{"compound": "Sr2GaTaO6", "space_group": "I4/m", "system": "N on O's site, site 4e at 0 0 0.25", "method": "DD-RSH-CAM", "remark": "further charges may be stable", "trap level Et − Ev (3+/2+) [eV]": 1.37, "trap depth Ec − Et (3+/2+) [eV]": 5.61, "trap level Et − Ev (2+/0) [eV]": 2.43, "trap depth Ec − Et (2+/0) [eV]": 4.54, "trap level Et − Ev (0/-) [eV]": 2.69, "trap depth Ec − Et (0/-) [eV]": 4.28}
{"compound": "BN", "space_group": "F-43m", "system": "Zn migration by the interstitial mechanism, zinc-blende, charge 0", "method": "DFT-r2SCAN", "remark": "At the highest saddle the closed shell isn't the lowest electronic state", "three-dimensional migration energy [eV]": 4.33}
{"compound": "rutile TiO2", "space_group": "P42/mnm", "system": "vacancy of Ti next to interstitial H", "method": "DFT-r2SCAN", "remark": "sensitive to the host's soft mode; the host may rearrange around v_Ti–H_i(0)", "metastable trap level Et − Ev (0/-) [eV]": 0.47}
{"compound": "GdSbO2Br2", "space_group": "P4mm", "method": "r²SCAN+rVV10", "geometric thickness of one layer (without vdW radii) [Å]": 5.60, "single-layer strain on separation from the parent crystal [%]": -0.6, "layer-to-layer distance in the crystal [Å]": 7.95, "shortest interlayer contact [Å]": 3.66}
{"compound": "zincblende gallium(III) antimonide", "system": "Ti_i diffusion, charge state +1, unpaired electrons: 3", "method": "DFT-r2SCAN", "remark": "The search reached its limit of time before it had tried every likely hop, so a lower path is likelier than usual", "three-dimensional migration energy [eV]": 1.33}
{"compound": "CuAu-ordered copper indium disulfide", "system": "hydrogen in an interstitial position (H_i)", "method": "DD-RSH-CAM", "remark": "further charges may be stable", "trap level Et − Ev (+/-) [eV]": 1.61, "trap depth Ec − Et (+/-) [eV]": 0.07}
{"compound": "P10 Zn7", "space_group": "Fdd2", "system": "oxygen atom occupying a phosphorus lattice site (O_P), Wyck. 16b, frac. coords. 0.08 0.25 0.21", "method": "r²SCAN with HSE06 band edges", "emission bandwidth at room temperature for hole capture by a center of charge -1 [eV]": 0.36}
{"compound": "Hg2P3Cl", "space_group": "C2/c", "system": "Br on Cl's site, in the growth that favours it most", "method": "r²SCAN with HSE06 band edges", "formation energy in the 0 charge state with the Fermi level at the valence band maximum [eV]": 0.02}
{"compound": "(211) Cu7 La1 O12 surface", "space_group": "Im-3", "system": "O-terminated, with LaCu3 beneath and, on the other side, O-terminated, with O and O beneath", "method": "DFT-r2SCAN", "mean surface energy γ [J m-2]": 1.41, "mean direction-averaged surface stress (tensile positive) [N/m]": -0.1}
{"compound": "Cd1 K1 Te2 Tl1", "space_group": "C2/m", "method": "r²SCAN+rVV10", "shortest Cd–Te bond length [Å]": 2.86, "shortest Tl–Te bond length [Å]": 3.21, "shortest K–Te bond length [Å]": 3.48}
{"compound": "bixbyite indium sesquioxide", "system": "complex formed by a magnesium atom occupying an indium lattice site and a magnesium atom occupying an indium lattice site (Mg_In–Mg_In)", "method": "DFT-HSE06", "remark": "shallow levels aren't counted", "most negative thermodynamically stable charge state [e]": -2}
{"compound": "(102) Ag1 Au1 S4 surface", "space_group": "P2/c", "system": "terminated by 2 S, with AgAu beneath", "method": "DFT-r2SCAN", "specific surface energy [J m-2]": 0.64}